Calculated properties

With r2SCAN+SOC, we obtain for a Sn_Ga center (12-fold site) in AgGa6 (P4/mmm, tetragonal) (1 out of 24) an electronic DOS in a window of about ±0.4 eV centered on the Fermi energy of 0.351 states/eV per atom.